DFT results

sigma-Ni2P2O7 (space group P21/c), (010) surface, 14.7 Å film
functional: HSE06 hybrid DFT
remark: not the ground state
max. atomic spin moment m_s: 1.787 μB

Cu2CdGeS3Te (space group Cm), Cl_S defect (site 1 of 2), 1 in 12
functional: r2SCAN meta-GGA
substitution energy E_sub: 0.3 eV

NbMo3 (space group Fm-3m), Mn substituting for Mo (next to 8 Mo), 4.17% Mn
functional: r2SCAN meta-GGA
unit-cell parameter a: 6.345 angstrom
average bond length at the dopant site (8 nearest neighbors): 2.719 angstrom
relative variation of the volume per atom: -1.074 %

Co2WSi2 (space group I4/mmm)
functional: HSE06 hybrid DFT
density of states within about 0.4 eV of the Fermi energy: 0.404 states/eV per atom

WCr2 (10-10) surface (space group P63/mmc), 8.2 Å film
functional: r2SCAN meta-GGA
mean NN distance: 2.365 angstrom
film thickness measured between the outermost atomic centers: 7.027 angstrom
closest atom–atom distance: 2.015 angstrom

ordered WS1.5Te0.5 (space group P2/m), two-dimensional (2D) nanosheet, 3 layers
functional: rVV10
remark: doubtful
VBM depth below vacuum: 4.4 eV

NbRu5NiAl5 (space group I-4m2), v_Al^0 defect (site 1 of 3), 24-atom cell, from the pure elements
functional: r2SCAN+SOC
remark: doubtful: it includes the strain energy of another functional's geometry
formation enthalpy: 5.0 eV

MgLa2VO6 (11-20) surface (space group R-3), 11.1 Å film
functional: HSE06 hybrid DFT
surface formation energy: 1.0 J/m²

AgZn2InTe4 (space group I-42m), Pb_In defect, 1 in 4
functional: HSE06 hybrid DFT
substitution energy E_sub: 1.3 eV

Mo2C (10-10) surface (space group P-31m), 13.5 Å film
functional: r2SCAN+SOC
density of states within about 0.2 eV of the Fermi energy: 0.690 states/eV per atom

La2PdRh (space group Pm)
functional: LAK
density of states within about 0.4 eV of the Fermi energy: 0.577 states/eV per atom

Cs2RbNbOF5 (space group I4mm), Ta_Nb defect, 1 in 4
functional: r2SCAN meta-GGA
remark: doubtful: a missing or small moment may come from starting with too little spin, or none
density of states within about 0.4 eV of the Fermi energy: 0.280 states/eV per atom

Sc3Mn2PdGe3 (010) surface (space group Amm2), 11.3 Å film
functional: HSE03
remark: not the ground state
net magnetic moment μ: 0.9 μB per atom

YAlCO (space group P63mc)
functional: GW (G0W0 from r2SCAN)
theoretical minimum direct band gap: 3.239 eV

AuSnSbTe3 (010) surface (space group P21/m), 8.6 Å film
functional: r2SCAN meta-GGA
remark: doubtful: it includes the strain energy of another functional's geometry
surface formation energy: 0.2 J/m²

Cs4CuAgAs2 (space group C2/m)
functional: HSE06 hybrid DFT
mean atomic volume: 37 Å^3/atom

Ta2Co (space group I4/mcm), Zr_Ta defect, 1 in 16
functional: MACE-MPA-0 (machine-learned potential)
substitution energy E_sub: 0.3 eV

CoCr2Te4 (space group C2/m), (110) surface, 11.2 Å film
functional: r2SCAN+rVV10
density of states within about 0.2 eV of the Fermi energy: 0.430 states/eV per atom
spin polarisation of the electronic states near the Fermi level: 37.08 %
max. atomic spin moment m_s: 3.519 μB

Mn2VS4 (001) surface (space group C2/m), 10.4 Å film
functional: GGA-PBEsol
net magnetic moment μ: 0.8 μB per atom

Ti4CrCN4 (space group C2/m), v_Ti^0 defect (next to 1 C and 5 N), 30-atom cell
functional: HSE06 hybrid DFT
remark: not the ground state
spin polarisation of the electronic states near the Fermi level: -18.01 %
total spin moment per cell: 6.247 μB
max. atomic spin moment m_s: 2.479 μB

Pb3Zn2S5 (010) surface (space group C2/m), 4.1 Å film
functional: HSEsol+SOC
theoretical minimum direct band gap: 2.318 eV

HfAg (space group P4/nmm), (001) surface, 6.5 Å film
functional: HSE06 hybrid DFT
vacuum work function: 4.0 eV

GaAs (100) surface (space group P42/mnm), 13.8 Å film
functional: SCAN+rVV10
VBM depth below vacuum: 5.2 eV
measured: GaAs (F-43m): ionisation energy = 5.4 eV (single crystal, (100) face, 298 K, photoemission yield spectroscopy)

Mg4Rh7As6 (space group Im-3m), neutral Mg-on-As antisite, 34-atom cell, from the pure elements
functional: GGA-PBEsol
formation enthalpy: 0.7 eV

Pt2AgSe3 (space group P-3m1)
functional: PET-OMat-S+D3(BJ) (machine-learned potential)
Hill shear modulus: 25.48 GPa
isotropic Young's modulus in the Voigt–Reuss–Hill (VRH) scheme: 68.65 GPa
single-crystal elastic constant C11: 127.4 GPa
single-crystal elastic constant C12: 60.16 GPa
single-crystal elastic constant C13: 58.09 GPa
single-crystal elastic constant C33: 83.86 GPa

Ta3MoC2 (space group P3m1), C_i^0 defect, 24-atom cell, from the pure elements
functional: AM05
remark: doubtful: it includes the strain energy of another functional's geometry
formation enthalpy: -0.2 eV

Fe3Co5 (space group P3m1), Au_Co defect (site 1 of 5), 20% Au
functional: TASK
density of states within about 0.4 eV of the Fermi energy: 0.829 states/eV per atom
spin polarisation of the electronic states near the Fermi level: -70.17 %
max. atomic spin moment m_s: 3.070 μB

MnTe2 (space group Cmcm)
functional: r2SCAN+rVV10
density of states within about 0.4 eV of the Fermi energy: 0.244 states/eV per atom
max. atomic spin moment m_s: 3.804 μB
measured: MnTe2 (pyrite, Pa-3): ordered moment = 5 μB (for Mn)

CaLaFe2O6 (space group R32)
functional: HSE06 hybrid DFT
density of states within about 0.4 eV of the Fermi energy: 0.089 states/eV per atom
spin polarisation of the electronic states near the Fermi level: 100 %
max. atomic spin moment m_s: 3.911 μB

V6MoFe (space group P4/mmm), Va_Mo^0 defect, 32-atom cell
functional: r2SCAN meta-GGA
density of states within about 0.4 eV of the Fermi energy: 1.090 states/eV per atom

TiTaNb2Co8 (space group P-4m2), Sc_Nb defect, 1 in 4
functional: r2SCAN meta-GGA
remark: doubtful
total spin moment per cell: 20.7 μB

BaAl2Ga2O7 (space group P63/m)
functional: MACE-MPA-0 (machine-learned potential)
bulk modulus B_0: 139 GPa